{"formula": "monoclinic Ba2In2O5 (barium indium oxide)", "sg": "C2/m", "case": "Pb-for-In substitution, 1 in every 8 substituted", "xc": "DFT (r2SCAN)", "substitution energy [eV]": 2.2}
{"formula": "tetragonal Fe5Al3B2 (iron aluminum boride)", "sg": "P4/mbm", "xc": "DFT (r2SCAN)", "remark": "doubtful", "N(E) within ~0.4 eV of EF [states/eV per atom]": 0.547, "near-EF spin polarization [%]": -43.60, "second-order elastic constant C11 [GPa]": 156.8, "second-order elastic constant C12 [GPa]": 190.3, "second-order elastic constant C13 [GPa]": 126.1, "second-order elastic constant C33 [GPa]": 235.5}
{"formula": "tetragonal intermetallic LaYIn6", "sg": "P4/mmm", "case": "Sr-for-La substitution, 1 in every 4 substituted", "xc": "DFT-LDA", "N(E) within ~0.4 eV of EF [states/eV per atom]": 0.486}
{"formula": "Ti2TaMo2", "sg": "R-3m", "case": "(0001) surface, 9.2 Å film", "xc": "DFT-LDA", "N(E) within ~0.2 eV of EF [states/eV per atom]": 1.250}
{"formula": "BaSb2B2O7", "sg": "R32", "xc": "hybrid DFT (HSE06)", "theoretical largest gap near EF [eV]": 3.585, "theoretical energy of the lowest unoccupied state relative to the highest occupied state [eV]": 3.585}
{"formula": "trigonal TaSi2 (tantalum disilicide)", "sg": "P3212", "case": "Mg-for-Ta substitution, 1 in every 9 substituted", "xc": "HISS", "N(E) within ~0.4 eV of EF [states/eV per atom]": 0.212}
{"formula": "B2 CoFe", "sg": "Pm-3m", "case": "Sc-for-Co substitution, 12.5% Sc-doped", "xc": "WC", "N(E) within ~0.4 eV of EF [states/eV per atom]": 0.836, "near-EF spin polarization [%]": -55.65, "total spin magnetic moment of the cell [μB]": 31.84, "largest atomic spin magnetic moment [μB]": 2.557}
{"formula": "orthorhombic Pb6SSe3Te2", "sg": "Pmm2", "case": "Ga-for-Pb substitution (site 1 of 6), 1 in every 24 substituted", "xc": "DFT (PBEsol)", "remark": "doubtful", "substitution energy [eV]": 0.5}
{"formula": "orthorhombic intermetallic AgSn2Bi", "sg": "Cmcm", "xc": "DFT (PBEsol)", "remark": "without LO-TO splitting", "highest Γ-point phonon frequency [cm^-1]": 125}
{"formula": "Sc3CoGa3Ge2", "sg": "P31m", "case": "Al substituting for Ge, 1 in 6", "xc": "hybrid DFT (HSE06)", "N(E) within ~0.4 eV of EF [states/eV per atom]": 0.206}
{"formula": "SrMgPdSi2", "sg": "I-4m2", "case": "neutral Pd vacancy, 25-atom cell", "xc": "DFT-LDA", "N(E) within ~0.4 eV of EF [states/eV per atom]": 0.338}
{"formula": "orthorhombic KSrBrI2", "sg": "Cmcm", "xc": "SevenNet-l3i5+D3(BJ) (machine-learned potential)", "compression modulus [GPa]": 17}
{"formula": "orthorhombic BPSe4", "sg": "P222", "case": "S-for-Se substitution (site 1 of 2), 1 in every 32 substituted", "xc": "r2SCAN+D3(BJ)", "remark": "doubtful: the cell isn't fully relaxed", "substitution energy [eV]": -0.5}
{"formula": "RuO2", "sg": "P42/mnm", "case": "C substituting for O, 1 in 16", "xc": "hybrid DFT (HSE06)", "substitution energy [eV]": 4.2}
{"formula": "orthorhombic CuHg2AlSe4 (copper mercury aluminum selenide)", "sg": "Pmn21", "xc": "PET-OMat-S (machine-learned potential)", "Debye temperature (elastic) [K]": 191.5}
{"formula": "NbNiB", "sg": "P-62m", "xc": "vdW-DF2", "N(E) within ~0.4 eV of EF [states/eV per atom]": 0.596}
{"formula": "L12 AuCu3", "sg": "Pm-3m", "case": "Ni substituting for Au, 1 in 8", "xc": "DFT (PBEsol)", "remark": "doubtful", "substitution energy [eV]": 0.2}
{"formula": "tetragonal intermetallic FeCo2Ga4", "sg": "I4/mmm", "case": "neutral antisite Co on the Fe sublattice, calculated in a cell of 28 atoms", "xc": "DFT (r2SCAN)", "remark": "doubtful", "N(E) within ~0.4 eV of EF [states/eV per atom]": 0.392, "near-EF spin polarization [%]": -26.19, "total spin magnetic moment of the cell [μB]": 0.613, "largest atomic spin magnetic moment [μB]": 2.036}
{"formula": "monoclinic Al2S2Se", "sg": "C2/m", "xc": "rev-vdW-DF2", "harmonic average of the effective mass of holes over crystal directions [m₀]": 0.635, "GH [GPa]": 19.38, "modulus of elasticity (Hill average) [GPa]": 49.17, "νH": 0.268}
{"formula": "triclinic In4Ga4P7As", "sg": "P1", "case": "neutral In vacancy (site 1 of 4), supercell size: 32 atoms, reference: pure elements", "xc": "DFT (r2SCAN)", "remark": "doubtful: it includes the strain energy of another functional's geometry", "E_f [eV]": 4.0}
{"formula": "hexagonal Zr6AlAs2 (zirconium aluminum arsenide)", "sg": "P-62m", "case": "(10-10)-oriented surface, 12.7 Å thick layer", "xc": "DFT (r2SCAN)", "work function Φ [eV]": 3.5}
{"formula": "rhombohedral BaCoF6 (barium cobalt fluoride)", "sg": "R-3m", "xc": "MS0", "remark": "doubtful: it includes the strain energy of another functional's geometry", "formation enthalpy [eV atom⁻¹]": -2.5}
{"formula": "tetragonal intermetallic Ti8Al(0 0 1) slab", "sg": "I4/mmm", "case": "5.9 Å thick layer", "xc": "EAM (force field)", "γ_surf [J/m2]": 1.3}
{"formula": "KLaHfZrO6", "sg": "Cm", "xc": "DFT (PBEsol)", "theoretical bandgap [eV]": 3.8}